DFT results

## SrHg3 (P63/mmc), (0001) surface, 5.1 Å film
DFT-PBEsol results
near-Fermi-level density of states (DOS, window half-width ≈ 0.2 eV): 0.779 states/eV per atom

## (100)-oriented AlTa₄Si surface (I422, tetragonal), 6.2 Å thick film
SOGGA results
near-Fermi-level density of states (DOS, window half-width ≈ 0.2 eV): 1.201 states/eV per atom

## In₂Cu₂Sb (C2/m, monoclinic)
DFT-r2SCAN results
near-Fermi-level density of states (DOS, window half-width ≈ 0.2 eV): 0.321 states/eV per atom

## (110)-oriented ZnRhRuTi surface (F-43m, cubic), 6.4 Å thick film
DFT-PBEsol results
near-Fermi-level density of states (DOS, window half-width ≈ 0.2 eV): 0.632 states/eV per atom

## Ag5Cu4 (I4/mmm), (101) surface, 11.3 Å film
r²SCAN+SOC results
near-Fermi-level density of states (DOS, window half-width ≈ 0.2 eV): 0.291 states/eV per atom

## (11-20)-oriented Cr₂Ti₂CN₃ surface (R-3m, rhombohedral), 5.9 Å thick film
DFT-r2SCAN results
near-Fermi-level density of states (DOS, window half-width ≈ 0.2 eV): 0.531 states/eV per atom
near-EF spin polarization: 11.05 %
maximum atom-resolved spin moment: 2.138 μ_B

## SnGeTe₃ (P-31m, trigonal), two-dimensional structure, 3-layer stack
DFT (LDA) results
near-Fermi-level density of states (DOS, window half-width ≈ 0.2 eV): 0.387 states/eV per atom

## (100)-oriented Y₂LaMg₅ surface (I4/mmm, tetragonal), 5.3 Å thick film
DFT-HSE06 results
near-Fermi-level density of states (DOS, window half-width ≈ 0.2 eV): 0.748 states/eV per atom

## YIrSi (Pnma), (010) surface, 8.4 Å film
DFT-PBEsol results
near-Fermi-level density of states (DOS, window half-width ≈ 0.2 eV): 0.554 states/eV per atom

## (100)-oriented Sn₂InY₂ surface (P4/mbm, tetragonal), 3.9 Å thick film
DFT-PBEsol results
remark: doubtful
near-Fermi-level density of states (DOS, window half-width ≈ 0.2 eV): 0.975 states/eV per atom

## (10-10)-oriented GaIr₃Hf₃Ge₂ surface (P-62m, hexagonal), 11.3 Å thick film
DFT-r2SCAN results
near-Fermi-level density of states (DOS, window half-width ≈ 0.2 eV): 0.558 states/eV per atom

## (100)-oriented Co₂Rh surface (P4/nmm, tetragonal), 10.3 Å thick film
DFT-PBEsol results
near-Fermi-level density of states (DOS, window half-width ≈ 0.2 eV): 1.365 states/eV per atom
near-EF spin polarization: -30.61 %
maximum atom-resolved spin moment: 1.904 μ_B

## (001)-oriented NiGe surface (P4/nmm, tetragonal), 14.4 Å thick film
DFT-HSE06 results
remark: doubtful
near-Fermi-level density of states (DOS, window half-width ≈ 0.2 eV): 0.413 states/eV per atom

## WTa₅ (Cmmm, orthorhombic)
DFT-PBEsol results
near-Fermi-level density of states (DOS, window half-width ≈ 0.2 eV): 1.101 states/eV per atom

## (10-10)-oriented PdZrSi surface (P-62m, hexagonal), 22.8 Å thick film
MS1 results
near-Fermi-level density of states (DOS, window half-width ≈ 0.2 eV): 0.488 states/eV per atom

## (001)-oriented ZrCaP surface (P4/nmm, tetragonal), 7.7 Å thick film
mBEEF results
near-Fermi-level density of states (DOS, window half-width ≈ 0.2 eV): 0.249 states/eV per atom

## In₅Ti₂Zr (I4/mmm, tetragonal)
HSEsol results
near-Fermi-level density of states (DOS, window half-width ≈ 0.2 eV): 0.363 states/eV per atom

## (110)-oriented GaPdY₂ surface (Fm-3m, cubic), 5.0 Å thick film
DFT (LDA) results
near-Fermi-level density of states (DOS, window half-width ≈ 0.2 eV): 0.962 states/eV per atom

## AgSrGe₃ (I4mm, tetragonal)
DFT-r2SCAN results
near-Fermi-level density of states (DOS, window half-width ≈ 0.2 eV): 0.242 states/eV per atom

## (100)-oriented Cu₂AgMg surface (I-4m2, tetragonal), 5.8 Å thick film
DFT (LDA) results
near-Fermi-level density of states (DOS, window half-width ≈ 0.2 eV): 0.348 states/eV per atom

## (10-10)-oriented SnPd surface (P6₃/mmc, hexagonal), 7.1 Å thick film
DFT-HSE06 results
near-Fermi-level density of states (DOS, window half-width ≈ 0.2 eV): 0.379 states/eV per atom

## (100)-oriented CoSc₅ surface (C2/m, monoclinic), 20.3 Å thick film
r²SCAN+rVV10 results
near-Fermi-level density of states (DOS, window half-width ≈ 0.2 eV): 1.245 states/eV per atom

## Au₅Pd₄, (100) thin film, parent-cubic {110} orientation, thickness of about 8 Å, with replacement of the outermost gold by copper
DFT-r2SCAN results
near-Fermi-level density of states (DOS, window half-width ≈ 0.2 eV): 0.660 states/eV per atom

## (101)-oriented Al₅Sc₄Mg surface (P4/mmm, tetragonal), 12.5 Å thick film
DFT-r2SCAN results
near-Fermi-level density of states (DOS, window half-width ≈ 0.2 eV): 0.665 states/eV per atom

## (100)-oriented AlZn₂MgCa surface (I-4m2, tetragonal), 8.4 Å thick film
DFT-PBEsol results
near-Fermi-level density of states (DOS, window half-width ≈ 0.2 eV): 0.599 states/eV per atom

## (100)-oriented SnInAu₄Sb₂ surface (I4/mmm, tetragonal), 11.3 Å thick film
DFT-r2SCAN results
remark: doubtful
near-Fermi-level density of states (DOS, window half-width ≈ 0.2 eV): 0.409 states/eV per atom

## (001)-oriented Sc₃GeS₂ surface (Immm, orthorhombic), 11.2 Å thick film
DFT-r2SCAN results
near-Fermi-level density of states (DOS, window half-width ≈ 0.2 eV): 0.407 states/eV per atom

## (11-20)-oriented Ti₂NAs surface (R3m, rhombohedral), 4.7 Å thick film
DFT-PBEsol results
near-Fermi-level density of states (DOS, window half-width ≈ 0.2 eV): 0.498 states/eV per atom

## (11-20)-oriented Zn₃Au₂ surface (P-3m1, trigonal), 8.6 Å thick film
GAM results
remark: doubtful
near-Fermi-level density of states (DOS, window half-width ≈ 0.2 eV): 0.312 states/eV per atom

## PdY₂Ge (P2₁/m, monoclinic)
BLYP results
near-Fermi-level density of states (DOS, window half-width ≈ 0.2 eV): 0.366 states/eV per atom

## MoSi2-type Au2Al (I4/mmm)
MVS results
near-Fermi-level density of states (DOS, window half-width ≈ 0.2 eV): 0.237 states/eV per atom
average electron speed at the Fermi level: 11.87 10⁵ m/s

## Ag₈Au₃, (100) thin film, parent-cubic {510} orientation, thickness of about 9 Å, with replacement of the outermost silver by zinc
DFT-HSE06 results
near-Fermi-level density of states (DOS, window half-width ≈ 0.2 eV): 0.229 states/eV per atom